AgCu3O2 (01-15) in R-3m, top layer a half-occupied layer of AgCu, then O | r²SCAN | mean surface energy 0.54 J/m² | mean tensile surface stress averaged over directions 0.5 N/m